First-principles data

We ran r2SCAN on rutile NbO2 and found that its ΔEf is -2.74 eV atom⁻¹. Measurements on it find a formation enthalpy of -797 kJ/mol, or -2.75 eV/atom (rutile type). We ran r²SCAN+rVV10 on ZnB4Sb3 (No. 2) and found that its V/N is 17.9 A^3/atom. When Ru2SrSb2 (No. 139) is calculated with the learned potential PET-MAD, at its own relaxed structure and not DFT's, the equilibrium volume predicted by a machine-learned interatomic potential is 22.77 A^3/atom, the formation energy from a machine learning potential at its own optimized geometries is -0.496 eV atom⁻¹ and the energy relative to competing phases from a machine-learning potential at its own optimized geometries is 59 meV per atom. We ran r2SCAN on Ni9N (C2/m) and found that its max. atomic moment is 0.81 μB, its μ0M is 0.00 T, its Fermi-level spin polarization magnitude is 0.00 % and its E(lowest non-FM order) − E(FM) is -9 meV per magnetic atom.